Simulation summary

Calculations on Ca-doped layered hexagonal ZnO (25% of cation sites, layers held flat) (epitaxially strained to the (0001) plane of the wurtzite phase at +3% biaxial strain, single Zn36Ca12O48 SQS) with DFT-r2SCAN (remark: not checked against measurements) yield an energy referenced to the wurtzite film of 70.9 meV per formula unit.